Compound	Symmetry	System	Functional	Remark	Result
a W vacancy in a stack of amorphous HfO2 between W(110) electrodes with 6.2 more O per nm²	-	in the electrode's outer plane at interface 1, at a site bonded to 2 O + 6 W, 8.8×10¹³ per cm²	PBEsol	one site in one model; includes a wider rearrangement of the stack; only its sign was checked against measurements	shift of the metal/oxide barrier for electrons (positive toward higher effective work function) -0.06 eV
SiH3Cl adsorbed on α-quartz SiO2(0001) with 9.7 × 10¹⁴ geminal silanols per cm²	-	adsorbed without dissociation, 0.70/nm²	RPBE-D3//r²SCAN+rVV10	the same calculation in r2SCAN+rVV10 missed its lab check	electronic adsorption energy ΔE_ads, exothermic negative -0.25 eV
Y-substituted wurtzite AlN (33.3% cation-site substitution)	-	(0001) film, equibiaxial strain -3%, one SQS realization, cell contents Al32Y16N48	r²SCAN+rVV10	-	volume per cation 24.33 Å³; c-to-a ratio 1.644; mean wurtzite internal parameter u 0.3786; in-plane film stress, averaged over the two in-plane directions (tensile > 0) -7.9 GPa
wurtzite GaN co-doped with Mg (12.5% of cation sites) and Zr (12.5% of cation sites)	-	zero stress, one Ga36Mg6Zr6N48 special quasirandom structure (SQS), single-domain	LDA	the same calculation in r2SCAN+rVV10 missed its lab check	piezoelectric strain coefficient d33 10.8 pm/V; piezoelectric strain coefficient d31 -4.2 pm/V; piezoelectric strain coefficient d15 -3.8 pm/V; d33,f piezo coefficient of a clamped thin film (c-axis direction) 7.08 pm/V
amorphous Si3N4 bearing 4.3 NH2 groups and 4.3 NH groups per square nanometer	-	surface N atom (bonded to 2 H and 2 Si; donating an H bond to O; 1.0 Å below the adsorbate-free surface's top heavy atom) beside reacted hexafluoroacetylacetone (enol) (split into C5HF6O2 (with no bond to the surface) and H (on N)), at a coverage of 0.86/nm²	r²SCAN+rVV10	one small patch, and a learned potential made the glass; the surface is metastable, as it has a lower form; other products may be lower	smallest bonded N–H distance 1.02 Å; largest bonded N–H distance 1.04 Å; smallest bonded N–Si distance 1.83 Å; largest bonded N–Si distance 1.85 Å; H-bond distance between its own H and the accepting O atom 1.77 Å
clean W(110) surface	-	reaction HfCl4 → HfCl3* + Cl* at a full inhibitor layer of (dimethylamino)dimethyl(octyl)silane (bound by SiMe2(nOct)(NMe2) → SiC11H26N* + CH3*; 1.3 per nm²), in-plane cell area 1.48 nm²	optB88-vdW//r²SCAN+rVV10	not checked against measurements	reaction energy to the adsorbed products, relative to the separated reactants -1.41 eV
bare CoO(100)	-	reaction Co* + 2 Hacac(g) → Co vacancy holding 2 H + Co(acac)2(g) at a top Co atom (originally bonded to 5 O), 1.42 nm² cell	HSE06-D3(BJ)//r²SCAN+rVV10	r2SCAN+rVV10 missed its lab check on which materials etch; a structure isn't fully relaxed; another spin state is close in energy	overall reaction energy per removed atom -0.17 eV
the reaction SiH3OH* → SiH2OH* + H* on Mo(321)	-	-	rev-vdW-DF2	it probably has a faster way to split	transition-state Si–H bond length for the bond being broken 2.01 Å; modulus of the imaginary harmonic frequency of the transition structure on a rigid slab 519 1/cm; net atomic Bader charges summed over the adsorbate in the transition state -0.73 e; zero-point energy correction to the forward activation energy -0.11 eV
a-HfO2 substrate with 6.7 OH per nm² after the Ru(DMBD)(CO)3 precursor has reacted to give surface-bound Ru(DMBD)(CO)2 and free CO	-	reaction Ru(dmbd)(CO)2* + H2 → Ru(dmbd)(CO)2(H2) (which leaves the surface), in-plane cell area 1.19 nm²	rev-vdW-DF2//r²SCAN+rVV10	not checked against measurements; one patch of a glass that a learned potential made; the precursor's own reaction is doubtful; the reference surface relaxed to a lower form	reaction energy to the adsorbed products, relative to the separated reactants -0.11 eV; net reaction energy with reactants and products at infinite separation 0.68 eV; byproduct desorption energy, E_des 0.79 eV
TiAl3	I4/mmm, tetragonal	silver-for-titanium substitution (Ag(Ti)), chemical potentials bounded by the elemental phases or spontaneous vacancy formation, competing compounds not considered	optB86b-vdW on r²SCAN geometries	not checked against measurements	dissolution energy of Ag from bulk Ag (Ti-rich) 2.00 eV; dissolution energy of Ag from bulk Ag (Al-rich) 0.39 eV
alpha-Al2O3	-	carbon interstitial (C(i)), +4 charge state, excluding phonon scattering by free carriers, isotropic average	HSE06 (partly with r²SCAN force constants) + T-matrix and Boltzmann transport	the same calculation in r2SCAN missed its lab check on dopants that give free carriers; the defect's scattering is probably a little low	kL (300 K, defect conc. 1e17 cm⁻³) 37.3 W/(m K); κL at room temperature with 1 × 10¹⁸ defects/cm³ 37.2 W/(m K); lattice thermal conductivity at room temperature for a defect concentration of 1 × 10¹⁹ cm⁻³ 35.7 W/(m K); 300 K lattice thermal conductivity at a defect density of 1E20 cm-3 27.7 W/(m K); lattice thermal conductivity κL (300 K, 1e21 defects/cm³) 14.9 W/(m K)
(Gd,Ti):ZrO2, tetragonal P42/nmc, 12.5% Gd plus 6.25% Ti cation-site substitution with compensating vacancies on 3.12% of O sites	-	zero external stress, random alloy modelled by one Zr26Gd4Ti2O62 SQS	r²SCAN+rVV10	not checked against measurements	pseudocubic short-axis length 5.107 Å; bpc (apc ≤ bpc ≤ cpc) 5.137 Å; longest pseudocubic lattice parameter 5.162 Å
gaseous C2H3F	-	name: fluoroethylene	PBE0-D3(BJ)//ωB97X-D3(BJ)	-	ionisation energy (vertical) 10.42 eV; adiabatic ionization energy (AIE) 10.05 eV
wurtzite ZnO	-	niobium-for-zinc substitution (Nb(Zn)), net charge +3 e	PBEsol	-	Nb self-force constant along the softest principal axis 36.4 eV/Å²; on-site force constant of Nb along the intermediate principal axis 41.5 eV/Å²; on-site force constant of Nb along the stiffest direction 41.5 eV/Å²
the reaction Ti(N(CH3)2)2(NH)Cl* → Ti(N(CH3)2)2(NH)* + Cl* on N/Ti-terminated TiN(100)	-	-	harmonic transition-state theory on optB88-vdW//rev-vdW-DF2	the same calculation in rev-vdW-DF2 missed its lab check on barriers	log10(kf/s⁻¹) at 200 °C 2.3; log10(kf/s⁻¹) at 300 °C 4.3; log10(kf/s⁻¹) at 400 °C 5.7; 300 °C reverse rate constant per site at unit coverages, log10(k/s⁻¹) 9.6
the reaction Ru(CH2)Cp(CO)2* → RuCp(CO)2* + CH2* on Ru(0001)	-	-	optB88-vdW//rev-vdW-DF2	the same calculation in rev-vdW-DF2 missed its lab check	activation energy from the adsorbed reactant 0.04 eV